According to r²SCAN, hexagonal SrTe (P63/mmc) has a density of 4.68 g/cm³, an energy above competing phases of 63 meV/atom and a cohesive energy of 4.01 eV/atom. Measurements on SrTe (Fm-3m) find a cohesive energy of 660 kJ/mol (heats of formation). Measurements on SrTe (rock-salt, Fm-3m) find a density of 4.83 g/cm³.
According to r²SCAN+rVV10, from the Fermi surface, hexagonal Ni2SbTe2 (P63/mmc) has a mean plasma frequency of 3.66 eV.
At the r²SCAN+rVV10 level, tetragonal KNaAl2Te4 (P4/mcc) (remark: without LO-TO splitting) shows a top optical phonon of 364 cm-1.
At the a calculation of effective masses (r²SCAN on HSE06's structure, without spin-orbit coupling) level, Na2Cu2ZrS4 (C2/m) shows a distance from the holes' edge to the other spin's of 0.00 eV and a mean mass of the heavier carrier in r2SCAN of 0.85 mₑ.
According to r²SCAN, for the best-conducting or the mean polarisation, cubic Y4SbTe3 (Pm-3m) (remark: above a zero of ε1 at 1.72 eV that is too damped to count) has an energy of the lowest plasmon for the best-conducting or the mean polarisation of 15.89 eV.
At the PBE-1/2 level, rhombohedral CsGeBr3 (R3m) shows an excess of the least direct gap over the band gap in PBE-1/2 of 0.00 eV.
According to r²SCAN, trigonal InTeCl (P3m1) has a mean electron mass of 0.22 m_e.
At the r²SCAN level, tetragonal Sn3Sb2Te3 (P4/mmm) shows a mean absorption of a small sphere in water from 700 to 1350 nm of 2.4 μm² per μm³ and a mean absorption of a small sphere in water from 400 to 700 nm of 8.6 μm² per μm³.
According to r²SCAN+rVV10, orthorhombic K3BC2N2 (Imm2) has a lowest optical vibration of 68 cm⁻¹, a highest vibration at Γ, with the longitudinal shift of 1944 cm⁻¹, a total width of the hyperbolic ranges of 286 cm⁻¹ and a lowest polar vibration of 85 cm⁻¹.
According to r²SCAN, KMn2AsSe (I4mm) has an energy of formation of -0.9 eV/atom.
According to r²SCAN, for the best-conducting or the mean polarisation, cubic Mg3Ag (Fm-3m) has an energy of the lowest plasmon for the best-conducting or the mean polarisation of 11.17 eV.
According to r²SCAN, from the optical spectrum, KMo6S8 (R-3) (wavelength: 555, thickness: 200) has a plasma energy of the free electrons of 1.43 eV.
At the r²SCAN+rVV10 level, monoclinic Cs2Te2S (P21) (remark: without LO-TO splitting) shows a top optical phonon of 314 cm-1.
According to r²SCAN, rhombohedral BiSn2Te2 (R-3m) has a net moment of 0.0 μB/atom.
According to r²SCAN+D4, NbSBr (R3m) has a volume of 21 Å³/atom.
At the HSE06 level, cubic Lu2ZnS4 (Fd-3m) shows a volume of 23 Å³/atom.
At the r²SCAN level, Cu2GaBSe4 (I-4) shows a volume of 19 Å³/atom.
At the r²SCAN level, monoclinic ScZr3S6 (C2/m) shows a width of the hyperbolic range of photon energy of 0.30 eV, a chroma C* of 7, a lightness L* of 50, a redness a* of -5, a yellowness b* of -5 and a least plasma energy over polarisations of 2.98 eV.
At the r²SCAN+rVV10 level, monoclinic LiBiCl4 (P21/c) shows an energy of formation of -1.5 eV/atom.
According to a learned potential, on a structure that the potential relaxed and DFT didn't, triclinic Zn2Si2P2O11 (P1) has a volume by a learned potential, on a structure that it relaxed and DFT didn't of 14.14 Å³ per atom, a formation energy by a learned potential, on a structure that it relaxed and DFT didn't of -2.617 eV per atom and an energy above rivals by a learned potential, on a structure that it relaxed and DFT didn't of 33 meV per atom.
At the HSE06 level, CsAu (Fm-3m) shows a net moment of 0.0 μB/atom.
At the r²SCAN+rVV10, for the best-conducting or the mean polarisation level, orthorhombic Ac2SnTe4Se3 (Amm2) (remark: above a zero of ε1 at 2.89 eV that is too damped to count) shows an energy of the lowest plasmon for the best-conducting or the mean polarisation of 14.48 eV.
According to r²SCAN+rVV10, LaPS4 (Pnna) has an energy of formation of -1.3 eV/atom.
At the r²SCAN with independent particles and vdW-DF-cx's gap level, 3R-GaSe shows an electronic permittivity by independent particles of 8.77 and a spread of the onset of absorption between polarisations of 1.16 eV. When GaSe (phase not stated) is measured, the electronic permittivity is 7.443 (high frequency).
At the r²SCAN level, tetragonal SrNi2P2 (I4/mmm) shows a volume of 17 Å³/atom.
At the r²SCAN level, SrB4O7 (Pmn21) shows a hole mass in the heaviest direction of 11.62 mₑ, a holes' distance to the next band at their edge of 0.10 eV, an electrons' least distance to the next band, among the states near their edge of 0.27 eV, a holes' least distance to the next band, among the states near their edge of 0.00 eV, a distance from the electrons' edge to the other spin's of 0.00 eV and a distance from the holes' edge to the other spin's of 0.00 eV.
At the r²SCAN level, CaIn2O4 (Cm) shows a mean electron mass of 0.27 m_e.
According to r²SCAN, Ca2Ir3Al9 (Cmcm) has a net moment of 0.0 μB/atom.
According to linear response in PBEsol, tetragonal AuTl2 (I4/mcm) has an electron-phonon coupling λ of 0.86.
At the HSE06 level, NaCa3Ag2P3 (Amm2) shows a calculated least direct gap of 1.02 eV.
According to PBE, ScIn2Sn2 (Cmmm) has a density of 6.70 g/cm³, an energy above competing phases of 71 meV/atom, a cohesive energy of 3.23 eV/atom and a states at Fermi level of 0.56 per eV per atom.
At the r²SCAN level, rhombohedral ScAl3(BO3)4 (R32) shows a net moment of 0.0 μB/atom.